Simulation summary

## MgSiAs2(001) (I-42d)/Ba2SnO4(001) (I4/mmm) heterojunction
r2SCAN+rVV10 with HSE06 band edges results
valence offset (film less substrate): 3.11 eV
conduction offset (film less substrate): 0.44 eV

## SiO2(001) (I-42d)/ZnAl2Se4(100) (I-4) heterojunction
r2SCAN+rVV10 with HSE06 band edges results
valence offset (film less substrate): -2.67 eV
conduction offset (film less substrate): 1.93 eV

## Pnma YScO3(001) on Pm-3m KTaO3(110)
r2SCAN+rVV10 with HSE06 band edges results
valence offset (film less substrate): 0.47 eV
conduction offset (film less substrate): 3.34 eV

## YNiBi(110) (F-43m)/LiZnP(110) (F-43m) heterojunction
r2SCAN+rVV10 with HSE06 band edges results
valence offset (film less substrate): 0.81 eV
conduction offset (film less substrate): -0.82 eV

## I4/m CsAgO(110) on Fm-3m KH(110)
r2SCAN+rVV10 with HSE06 band edges results
valence offset (film less substrate): 0.30 eV
conduction offset (film less substrate): -1.47 eV

## Fd-3m Ge(100) on I-42d ZnSiAs2(100), fit 3
HSE06 results
remark: this method missed its lab check
valence offset (film less substrate): 0.88 eV
conduction offset (film less substrate): -0.10 eV

## Pnma SrSnO3(010) on I4/m Ba2CaWO6(001)
r2SCAN+rVV10 with HSE06 band edges results
valence offset (film less substrate): -0.05 eV
conduction offset (film less substrate): -0.72 eV

## CdAs2O6(10-12) (P-31m)/FeF2(001) (P42/mnm) heterojunction
r2SCAN+rVV10 with HSE06 band edges results
valence offset (film less substrate): -2.90 eV
conduction offset (film less substrate): -2.39 eV

## P-4m2 InGaSb2(100) [zincblende (110)] on P213 RuSi(100)
r2SCAN+rVV10 with HSE06 band edges results
valence offset (film less substrate): -0.09 eV
conduction offset (film less substrate): -0.67 eV

## LiNbO2(0001) (P63/mmc)/MgNb2O6(100) (Pbcn) heterojunction
r2SCAN+rVV10 with HSE06 band edges results
valence offset (film less substrate): 4.25 eV
conduction offset (film less substrate): 1.43 eV

## Sr2Sn(001) (Pnma)/HfSe2(0001) (P-3m1) heterojunction
r2SCAN+rVV10 with HSE06 band edges results
valence offset (film less substrate): 0.79 eV
conduction offset (film less substrate): 0.31 eV

## P21/c Ba3As14(011) on P63mc CdSe(10-10)
r2SCAN+rVV10 with HSE06 band edges results
valence offset (film less substrate): 0.90 eV
conduction offset (film less substrate): 1.20 eV